Computed values

Calculations on NaCdF3 (R3c) (uniaxially strained by +2% along [11-20], zero transverse strain) with r²SCAN yield a lowest photon energy hν with α ≥ 10 μm⁻¹ of 5.562 eV, an optical reflectance for 589 nm light of 3.402 %, a real part of the complex refractive index at 589 nm of 1.452, an absorption index k at 589 nm of 0.000, a real part of the complex refractive index at 193 nm of 1.610 and an absorption index k at 193 nm of 0.268.

With PBEsol+DMFT, we obtain for Sr2TiNbO6 (Fm-3m) a largest local d moment surviving at long times in the paramagnet of 0.157 μB, a largest instantaneous d-electron local moment of 1.433 μB and a quasiparticle mass enhancement of 1.233.

Calculations on PdNi5Te6Se2 (R3m) (at 1 GPa) with GGA-PBEsol yield a calculated VBM–CBM gap of 0.00 eV.

With RPA@r²SCAN, we obtain for HfMoNb (I4mm) a relative energy vs. the P4/nmm polymorph of -3.14 meV atom⁻¹.

With r²SCAN, we obtain for BaAl2SnO6 (P4/mmm) (in the BaTi2SnO6 lattice) a N(E) within ~0.2 eV of E_F of 0.347 states/eV per atom.

With r²SCAN, we obtain for InAl3Sb3As (P3m1) (+1% biaxial strain in the (11-20) plane) a strain-induced change in total energy of 2.090 meV atom⁻¹ and a mean biaxial stress (tension positive) of 1.139 GPa.

With PET-MAD-S 1.6 (machine-learned potential), we obtain for BaCaMg4P4 (Cmme) an average volume per atom of 22.8 Å³ per atom.

Calculations on TiOF2 (P4/mmm) with LDA yield an average volume per atom of 13.6 Å³ per atom.

Calculations on ScMnAsO (P4/nmm) (spin spiral, turn angle 90°) with GGA-PBEsol yield a largest local spin magnetic moment μ_spin of 1.965 μB.

With r²SCAN+rVV10, we obtain for VMo2TaSe8 (P3m1) (under uniaxial strain of +1.5% in the [11-20] direction) a net spin moment of 0.14 Bohr magnetons per atom.

With r²SCAN+D3(BJ), we obtain for carbon dioxide (Pbcn) (at 4 gigapascals) a lowest optical phonon frequency at Γ (imaginary shown as negative) of -41.11 cm⁻¹.

With HSE, we obtain for RaPtCl6 (R-3m) (ε_biax = -0.75% in the (0001) plane) a calculated minimum direct band gap of 2.996 eV, a median energy of optical excitations of 8.899 eV, a strain-induced change in total energy of 0.379 meV atom⁻¹ and a mean biaxial stress (tension positive) of -0.166 GPa.